Computed values

compound & case & functional & remark & result \\
\hline
the reaction cyclo[CH(O)CHCHCHCH]* → CHCHCHCHCHO* on Ir(111) & - & rev-vdW-DF2 & this method missed its lab check & Ea from the adsorbed reactant 0.77 eV \\
reaction RuCp2* → Ru(Cp)* + (Cp)* on Ru(0001) precovered with 10.1 O per nm² & 1.59 nm² cell & RPBE//rev-vdW-DF2 & includes a transfer of charge that depends on the cell, and is probably overstated; DFT didn't follow the whole path & Ea from the adsorbed reactant 2.86 eV \\
F-transfer step from adsorbed BHF to the Mo(111) surface, BHF* → BH* + F* & - & r2SCAN+rVV10//rev-vdW-DF2 & the same calculation in rev-vdW-DF2 missed its lab check & Ea from the adsorbed reactant 0.39 eV \\
Cl-transfer step from adsorbed AlCl3 to the Rh(211) surface, AlCl3* → AlCl2* + Cl* & - & RPBE//rev-vdW-DF2 & it probably has a faster way to split & Ea from the adsorbed reactant 0.03 eV; saddle-point energy with respect to the gaseous reactant -1.62 eV \\
the reaction SiCl2I* → SiCl2* + I* on Si-terminated hexagonal MoSi2(10-11) & - & RPBE//rev-vdW-DF2 & the surface itself rearranges & Ea from the adsorbed reactant 0.09 eV \\